First-principles data

* trigonal Pt3TeSSe4 [P3m1, #156], neutral antisite tellurium on the selenium sublattice (site 4 of 4), cell size N_atoms = 36: vdW-DF-cx density of states within about 0.4 eV of the Fermi energy 0.284 states/eV per atom
* trigonal Tl2ZrF6 [P-3m1, #164]: r2SCAN calculated energy band gap 5.37 eV
* monoclinic Cs3GaP2 [P21/c, #14], mercury-on-gallium substitution (site 1 of 2), on 1 of 8 sublattice sites: r2SCAN lattice parameter along the a axis 11.31 angstrom, unit-cell parameter b 8.695 angstrom, unit-cell parameter c 19.18 angstrom, mean dopant-site bond length (CN = 3) 2.512 angstrom, relative change in mean atomic volume 0.677 %
* tetragonal LiCu2TaSe4 [P-42m, #111], tungsten-on-tantalum substitution, on 1 of 4 sublattice sites: LDA (remark: doubtful: it includes the strain energy of another functional's geometry) energy of substitution 2.38 eV
* rhombohedral W3Mo3RuIr [R3, #146]: HISS density of states within about 0.4 eV of the Fermi energy 0.693 states/eV per atom
* tetragonal PtPd2Al [I4/mcm, #140], (101) face, film thickness 8.9 Å: r2SCAN density of states within about 0.2 eV of the Fermi energy 0.558 states/eV per atom
* orthorhombic Mg2GeO4 (magnesium orthogermanate) [Pbam, #55], (010) face, film thickness 4.5 Å: HSE06 E_vac − E_CBM 2.35 eV
* SnGeSiO6 [P312], (11-20) surface, 9.6 Å film: LDA (remark: doubtful: it includes the strain energy of another functional's geometry) surface energy 1.80 J/m²
* L12 AuCu3 [Pm-3m, #221]: LDA density of states within about 0.4 eV of the Fermi energy 0.270 states/eV per atom
* orthorhombic Ba2Ta2O7 [Cmcm, #63], neutral vacant barium site (6-fold site), relative to the pure elements, supercell of 44 atoms: r2SCAN formation energy 11.13 eV
* rhombohedral ordered CdSe0.75Te0.25 [R3m, #160], (11-20) face, film thickness 8.7 Å: HSE06 ionization energy 6.09 eV
* rhombohedral SrCu [R-3m, #166], (11-20) face, film thickness 6.4 Å: BEEF-vdW (remark: doubtful: it includes the strain energy of another functional's geometry) surface energy 0.59 J/m²
* Ca2Cu2Ga, thin film exposing the (100) face, approximately 8 Å thick, with Ba on the outermost Ca sites: AM05 calculated energy band gap 0.00 eV
* orthorhombic Hf2Zn3 [Cmcm, #63], (001) face, film thickness 6.3 Å: HSE06 E_vac − EF 4.30 eV
* cubic UB12 (uranium dodecaboride) [Fm-3m, #225]: HSE06 density of states within about 0.4 eV of the Fermi energy 0.188 states/eV per atom
* cubic ScHfRuCo [F-43m, #216], (110) face, film thickness 6.7 Å: HSE06 calculated energy band gap 0.00 eV
* NaBTiO4 [I-4]: r2SCAN calculated energy band gap 4.55 eV
* Co3Ni2Cu3 [R3m], Fe substituting for Co (next to 9 Co and 3 Ni), 16.7% Fe: r2SCAN+rVV10 density of states within about 0.4 eV of the Fermi energy 0.749 states/eV per atom, spin polarisation in the vicinity of the Fermi level -59.24 %, total spin magnetic moment of the cell 14.14 μ_B, largest atomic spin magnetic moment 2.894 μ_B
* tetragonal ordered Ta0.625Nb0.375C [P4/mmm, #123]: HSE06 density of states within about 0.4 eV of the Fermi energy 0.275 states/eV per atom
* tetragonal Y2ScTe2 [P4/mbm, #127], (101) face, film thickness 12.4 Å: HSE12s E_vac − EF 3.24 eV
* NbRu2RhAl2 [P4mm]: r2SCAN density of states within about 0.2 eV of the Fermi energy 0.446 states/eV per atom
* orthorhombic Mg4NiZn [Fmmm, #69], tin-on-zinc substitution, on 1 of 4 sublattice sites: HSE06 density of states within about 0.4 eV of the Fermi energy 0.309 states/eV per atom
* Al2S3 [I41md]: r2SCAN E_form -1.24 eV atom⁻¹ [experiment: Al2S3 (P61): formation enthalpy -172.9 kcal/mol (298 K, combustion microbomb calorimetry)]
* trigonal Ga2Al2P3As [P3m1, #156], (11-20) face, film thickness 7.8 Å: r2SCAN ionization energy 5.85 eV
* tetragonal BaPtGa3 [I4mm, #107]: PET-MAD-S 1.6 (machine-learned potential) E_form -0.73 eV atom⁻¹
* orthorhombic CaHf2Ir2 [Fmmm, #69]: LDA cell volume per atom 20.8 Å³ per atom
* tetragonal Ba2Pd3AuSn4 [P-4m2, #115]: r2SCAN lattice parameter along the a axis 4.782 angstrom, unit-cell parameter c 10.88 angstrom
* Ti2MnTe6, arsenic-on-tellurium substitution (next to 2 Mn and 1 Ti) in a sheet, on 1 of 18 sublattice sites: r2SCAN+rVV10 E_vac − EF 5.03 eV
* monoclinic Rh2CuAl3 [P2/m, #10]: AM05 calculated energy band gap 0.00 eV
* orthorhombic Sn3Ge3Si [Imm2, #44], neutral vacant tin site (site 2 of 6), cell size N_atoms = 28: r2SCAN displacement d_max of the most displaced host atom 3.290 angstrom
* hexagonal La3FeAl3Si2 [P-62m, #189], (10-10) face, film thickness 12.2 Å: LDA density of states within about 0.2 eV of the Fermi energy 0.402 states/eV per atom
* tetragonal Y5SnSe4 [I4/m, #87], (100) face, film thickness 18.3 Å: HISS E_vac − EF 2.72 eV